{"formula": "M-phase (P21/c) Hf₀.₅Zr₀.₅O₂ (110) film with 8 layers of metal ions and vacuum on both sides", "case": "Hf/Zr alternating plane by plane, after adsorption of 1 NH₃ per side per 38 Å² cell", "xc": "r2SCAN+rVV10", "remark": "not checked against measurements; sensitive to the arrangement of H", "mean cation Bader charge QB in cation layer 7 from the higher-vacuum-level side [e]": 2.65, "mean cation Bader charge QB in cation layer 8 from the higher-vacuum-level side [e]": 2.59}